MoSe$_{2}$ (molybdenum(IV) selenide), 2D sheet, -0.5% uniaxial strain along a shortest lattice vector
functional: DFT-PBEsol
VBM depth below vacuum: 5.3 eV

Mo2 S3 Se1, 2D sheet, +0.8% uniaxial strain along a shortest lattice vector
functional: DFT-PBEsol
VBM depth below vacuum: 5.8 eV

VReS4, sheet, on the lattice of WReS4
functional: WC
VBM depth below vacuum: 5.6 eV

Hf1 Se4 Zr1, 2D sheet, -3% uniaxial strain along a shortest lattice vector
functional: hybrid DFT (HSE06)
VBM depth below vacuum: 5.7 eV

MnCl$_{2}$ (manganous chloride), 2D sheet
functional: PBEsol+U
VBM depth below vacuum: 7.2 eV

Ga3 S1 Se2, 2D sheet
functional: DFT-PBE
VBM depth below vacuum: 5.9 eV

Bi2 Sc2 Se1 Te5, 2D sheet
functional: optB86b-vdW
remark: doubtful
VBM depth below vacuum: 5.4 eV

Sb$_{2}$Te$_{3}$ (diantimony tritelluride), 2D sheet
functional: DFT (LDA)
VBM depth below vacuum: 5.0 eV

SnO (tin(II) oxide), 2D sheet
functional: DFT-PBEsol
VBM depth below vacuum: 5.5 eV

Ge3 S2 Se2 Sn1, 2D sheet
functional: DFT-PBEsol
remark: doubtful
VBM depth below vacuum: 4.8 eV

S1 Se1 Zr1, 2D sheet, on the lattice of SnSSe
functional: HSE06@PBE
remark: doubtful
VBM depth below vacuum: 6.5 eV

MoSeTe, sheet
functional: HSE03
remark: doubtful: the step to a band edge, which was taken from another method's bands, may not hold here
VBM depth below vacuum: 4.3 eV

GeS, sheet, on the lattice of GeSe
functional: hybrid DFT (HSE06)
VBM depth below vacuum: 5.8 eV

Ga6 S1 Se2 Te3, 2D sheet, +6% uniaxial strain along a shortest lattice vector
functional: DFT-PBE
remark: doubtful
VBM depth below vacuum: 5.6 eV

HfSn3Se8, sheet, +2% biaxial strain in its plane
functional: DFT-PBEsol
VBM depth below vacuum: 6.0 eV

Bi$_{2}$Se$_{3}$ (dibismuth triselenide), 2D sheet
functional: hybrid DFT (HSE06)
VBM depth below vacuum: 6.4 eV

Cl6 Mn1 Ti1, 2D sheet, -2.4% biaxial strain in its plane
functional: PBE+D2
VBM depth below vacuum: 6.1 eV

SnSe (stannous selenide), 2D sheet, +1.2% biaxial strain in its plane
functional: HSE06@PBE
VBM depth below vacuum: 4.8 eV

As1 Sb1 Se1 Te2, 2D sheet, +3% biaxial strain in its plane
functional: DFT-PBEsol
VBM depth below vacuum: 5.1 eV

InS (indium(II) sulfide), 2D sheet, -1.5% uniaxial strain in its plane, at right angles to a shortest lattice vector
functional: HSE06@PBE
VBM depth below vacuum: 6.9 eV

S3 Se1 Sn2, 2D sheet
functional: DFT (LDA)
remark: doubtful
VBM depth below vacuum: 6.5 eV

WS$_{2}$ (tungsten(IV) sulfide), 2D sheet, +1% biaxial strain in its plane
functional: DFT-PBEsol
VBM depth below vacuum: 5.6 eV

ZrS$_{2}$ (zirconium disulphide), 2D sheet, -1.5% biaxial strain in its plane
functional: DFT-PBEsol
VBM depth below vacuum: 6.8 eV

Br1 Ge2 P1, 2D sheet, -2.4% biaxial strain in its plane
functional: hybrid DFT (HSE06)
VBM depth below vacuum: 5.7 eV

Cl4 Hg1 Mg1, 2D sheet
functional: DFT-PBE
VBM depth below vacuum: 7.6 eV

Bi2S3, sheet
functional: HSE06@PBE
VBM depth below vacuum: 6.8 eV

Bi4 S1 Se5, 2D sheet
functional: DFT-PBEsol
remark: doubtful
VBM depth below vacuum: 5.9 eV

SnSSe, sheet
functional: SCAN
VBM depth below vacuum: 6.5 eV

Bi1 I6 Sb1, 2D sheet, +2% uniaxial strain along a shortest lattice vector, other dimensions held
functional: DFT (LDA)
VBM depth below vacuum: 6.2 eV

CrCl$_{3}$ (chromic chloride), 2D sheet
functional: MS2
VBM depth below vacuum: 7.3 eV

SnSe2, sheet, -1.2% uniaxial strain in its plane, at right angles to a shortest lattice vector
functional: HSE06@PBE
VBM depth below vacuum: 6.4 eV

BN (boron nitride), 2D sheet, +2% biaxial strain in its plane
functional: DFT (r2SCAN)
VBM depth below vacuum: 6.1 eV